First-principles data

r2SCAN run on (11-20) rhombohedral InSbSnS surface [R3m, no. 160], film thickness 7.1 Å finished: surface energy = 0.26 J/m²
HSE06 run on tetragonal Ba3Ti2O7 [I4/mmm, no. 139] finished: theoretical band gap = 3.41 eV
AM05 run on monoclinic Cu3ScIn2O6 [C2/m, no. 12] finished: bulk modulus = 128 GPa
PET-MAD-S 1.6 (machine-learned potential) run on monoclinic Rb4In4Po3Te [Cm, no. 8] finished: volume = 41.0 Å³ per atom
r2SCAN run on orthorhombic FrNa2P [Pmmn, no. 59], neutral Na interstitial (Na_i), relative to the pure elements, supercell of 32 atoms finished: defect formation energy = 1.24 eV
r2SCAN run on monoclinic Sr2Ag2In [C2/c, no. 15] (remark: doubtful: it includes the strain energy of another functional's geometry) finished: energy of formation = -0.39 eV per atom
LDA run on cubic TiNbFe4 [F-43m, no. 216] (remark: doubtful: the result may owe much to the strain of another method's geometry) finished: largest spin moment on one atom = 1.398 μB
r2SCAN+rVV10 run on (1 0 0) tetragonal Nb8Ni surface [I4/mmm, no. 139], film thickness 14.3 Å finished: surface energy = 2.92 J/m²
HSE06 run on rhombohedral ordered Ga1.5Al1.5BP4 [R3m, no. 160], Si on the Ga site (Si_Ga) (site 2 of 3), dopant: Si, 11.1% finished: theoretical widest gap near the Fermi level = 1.366 eV, theoretical gap between filled and empty levels = 0.000 eV
vdW-DF3-opt1 run on monoclinic ordered W0.25Mo0.75Se1.25Te0.75 [Pm, no. 6], neutral Se interstitial (Se_i), relative to the pure elements, supercell of 24 atoms (remark: doubtful: it includes the strain energy of another functional's geometry) finished: defect formation energy = 2.17 eV
r2SCAN run on (0 0 1) orthorhombic Sc2ZnN surface [Cmcm, no. 63], film thickness 8.8 Å finished: work function = 3.47 eV
PBEsol run on trigonal SnSb11 [P3m1, no. 156], Ge on the Sn site (Ge_Sn), substituted fraction x = 1/4 finished: substitution energy = 0.27 eV
r2SCAN run on (1 0 0) tetragonal YMnNiGe2 surface [I-4m2, no. 119], film thickness 4.0 Å finished: surface energy = 1.41 J/m²
r2SCAN run on (1 1 0) tetragonal ordered Mg0.8Zn0.2In surface [P4/mmm, no. 123], film thickness 8.9 Å finished: work function = 4.02 eV
GAM run on orthorhombic RuCo3Cu2 [Amm2, no. 38], neutral vacancy on the Co sublattice (V_Co) (next to 4 Co, 4 Cu and 4 Ru), relative to the pure elements, supercell of 36 atoms (remark: doubtful: it includes the strain energy of another functional's geometry) finished: defect formation energy = 1.84 eV
r2SCAN+D3(BJ) run on orthorhombic BiSbTe3 [Pmn21, no. 31], sheet, layer count 1 finished: mean electron mass = 0.13 electron masses
PET-OMat-S (machine-learned potential) run on (10-10) hexagonal LaPdGa surface [P-62m, no. 189], film thickness 6.2 Å finished: surface energy = 0.90 J/m²
WC run on Sn5GeSe6 [C2/m], (010) surface, 18.7 Å film finished: theoretical band gap = 0.00 eV
LDA run on hexagonal ZrTi5 [P-62m, no. 189] finished: density of states within about 0.2 eV of the Fermi level = 1.234 states/eV per atom
PBEsol run on YScRhPd [Imm2] finished: density of states within about 0.4 eV of the Fermi level = 0.580 states/eV per atom, shear modulus (Hill average) = 33.89 GPa, Young's modulus (Hill average) = 93.04 GPa, energy of mixing from Sc2RhPd and Y2RhPd in the Fm-3m structure = 34.22 meV/atom, Poisson's ratio (Hill average) = 0.373, longitudinal speed of sound in a polycrystal = 4.650 km/s
r2SCAN run on CaZnGe [P63/mmc], (11-20) surface, 8.5 Å film finished: electron affinity = 3.31 eV
vdW-DF-cx run on orthorhombic Ti3W [Cmcm, no. 63] finished: density of states within about 0.2 eV of the Fermi level = 1.567 states/eV per atom
MACE-MPA-0 (machine-learned potential) run on orthorhombic HfTi5Ga6 [Immm, no. 71], neutral vacancy on the Ti sublattice (V_Ti) (site 1 of 3), relative to the pure elements, supercell of 36 atoms finished: defect formation energy = 1.57 eV
r2SCAN+SOC run on A15 Mo3Ge finished: density of states within about 0.4 eV of the Fermi level = 0.473 states/eV per atom